At the HSE level, the (001) surface of Pd4Te (space group P-421c) (14.4 Å film) shows a workfunction of 4.86 eV.
At the HSE level, the (100) surface of Cs2GeCl5Br (space group I4mm) (7.3 Å film) shows a calculated bandgap energy of 3.51 eV.
At the r²SCAN level, Al5Co4V (1 1 0) (space group P4/mmm, No. 123) (5.9 Å thick film) (remark: doubtful) shows an E_surf of 2.16 J/m^2.
At the r²SCAN level, Ru2AgCu3 (space group Amm2) shows a Debye temperature derived from elastic moduli of 282.3 K.
According to PET-OMAD-S (machine-learned potential), Cl substituting for Te (next to 3 Sb) in GeBi2Sb2Te7 (space group P-3m1) (1 in 21) (remark: doubtful: it includes the strain energy of another functional's geometry) has an energy of substitution of -0.52 eV.
According to r²SCAN, Sr6Zn5Al (space group Cmmm) has an electronic density of states near the Fermi level (within about 0.4 eV) of 0.650 states/eV per atom.
At the GGA-PBEsol level, Ga2SbS4 (1 0 0) (space group I4/m, No. 87) (7.2 Å thick film) shows an electronic density of states near the Fermi level (within about 0.2 eV) of 0.644 states/eV per atom.
At the GW (G₀W₀@r2SCAN) level, TiHf2O6 (0 0 1) (space group P42/mnm, No. 136) (4.7 Å thick film) shows a calculated lowest direct bandgap of 3.875 eV.
According to PBEsol+DMFT, Pb_As (site 3 of 3) in Ni3TiCa2As4 (space group C222, No. 21) (substituted fraction x = 1/12) has a maximum long-time d-shell magnetic moment in the paramagnetic phase of 0.187 μ_B and a largest instantaneous d-shell magnetic moment of 1.654 μ_B.
According to SevenNet-l3i5 (machine-learned potential), Pd2Ni6N (space group Fm-3m) (remark: without LO-TO splitting) has a highest phonon wavenumber at q = 0 (without LO–TO splitting) of 518 cm^-1.
At the SOGGA11 level, Co3Nb4 (space group P6/mmm, No. 191) shows a cell volume per atom of 14.7 A^3/atom.
At the TM level, neutral V_Br in CdScCsBr6 (space group P312, No. 149) (27-atom simulation cell) shows a net magnetic moment of the simulation cell (spin only) of 1 μ_B and a maximum site-projected spin moment of 0.447 μ_B.
At the SCAN+rVV10 level, neutral Zn_Sb in Zn2TlCsSb2 (space group P-3m1, No. 164) (24-atom simulation cell) (remark: doubtful: the moment doesn't fit the electron count, so bands are partly filled on this k-mesh) shows a calculated gap between the highest occupied and lowest unoccupied levels of 0.000 eV.
According to TASK, a 2D slab of titanium dibromide (TiBr2) has a CBM depth below vacuum of 3.89 eV.
According to DFT-LDA, the (10-10) surface of MgCd2Se3 (space group P-3m1) (13.7 Å film) has an ionisation energy of 5.88 eV.
At the PET-OMat-S (machine-learned potential) level, CoLa4Te2 (space group I4/mmm, No. 139) shows a single-crystal elastic constant C44 of 6.59 GPa, a Hill-averaged Poisson ratio of 0.361, a longitudinal sound speed in the polycrystalline material of 3.033 km s⁻¹, a transverse sound velocity v_t of the polycrystalline aggregate of 1.414 km s⁻¹ and a Debye temperature derived from elastic moduli of 150.9 K.
According to HSE, the (001) surface of SnGeO4 (space group Pmmm) (9.8 Å film) has a calculated lowest direct bandgap of 2.667 eV.
At the r²SCAN level, Mo3CsS3 (space group P63/m, No. 176) shows a cell volume per atom of 24.3 A^3/atom.
At the r²SCAN level, SnGe3STe2Se (space group P1, No. 1) shows an incompressibility of 32 GPa.
At the optB88-vdW level, Sn2Ta (1 0 1) (space group I4/mcm, No. 140) (4.3 Å thick film) (remark: doubtful: the cells may differ in a second way, such as a distortion that only some of them made, so their differences needn't come from the stated change) shows an electronic density of states near the Fermi level (within about 0.2 eV) of 0.788 states/eV per atom.
At the DFT-LDA level, a neutral In vacancy in In2TeSe (space group R-3m) (28-atom cell) shows an electronic density of states near the Fermi level (within about 0.4 eV) of 0.416 states/eV per atom.
According to MACE-MPA-0 (machine-learned potential), AlAgNaBS4 (space group C2, No. 5) (remark: doubtful: the cell and its end members may not have kept one structure) has an enthalpy of mixing ΔH_mix from the I-4 end members Ag2AlBS4 and Na2AlBS4 of 14.61 meV per atom.
According to PET-OMat-S (machine-learned potential), Cd4Mg2TeSe5 (space group P1, No. 1) has a formation energy of -0.78 eV atom⁻¹.
At the MACE-MPA-0+D3(BJ) (machine-learned potential) level, Sc_Cd in chalcopyrite cadmium silicon arsenide (space group I-42d, No. 122) (substituted fraction x = 1/8) shows an energy of substitution of -1.31 eV.
According to vdW-DF2, Cu_Li in lithium indium tungstate (LiInW2O8) (space group C2/c, No. 15) (substituted fraction x = 1/4) has a calculated widest DOS gap near the Fermi level E_F of 1.016 eV and a calculated gap between the highest occupied and lowest unoccupied levels of 1.016 eV.
At the DFT-LDA level, Ga3Sc7N2 (space group Cmmm, No. 65) shows an electronic density of states near the Fermi level (within about 0.4 eV) of 0.511 states/eV per atom.
At the GGA-PBEsol level, the (010) surface of NbW3Mo8 (space group Cmmm) (4.7 Å film) shows an electronic density of states near the Fermi level (within about 0.2 eV) of 1.816 states/eV per atom.
According to HSEsol, GaNi2La2 (0 1 0) (space group C2/c, No. 15) (8.2 Å thick film) has a workfunction of 3.03 eV.
According to DFT-LDA, CdPb2S3 (0 0 1) (space group Immm, No. 71) (6.1 Å thick film) has a workfunction of 4.44 eV.
At the GGA-PBEsol level, CoTa4Si (space group I422, No. 97) (remark: without LO-TO splitting) shows a highest phonon wavenumber at q = 0 (without LO–TO splitting) of 429 cm^-1.
At the r²SCAN level, Pt_Pd in Pd2ZrO6 (space group P-31m, No. 162) (substituted fraction x = 1/6) shows an energy of substitution of -0.49 eV.
According to MS2, neutral V_O in hafnium germanate (HfGeO4) (space group C2/c, No. 15) (24-atom simulation cell) has a calculated widest DOS gap near the Fermi level E_F of 3.096 eV and a calculated gap between the highest occupied and lowest unoccupied levels of 3.096 eV.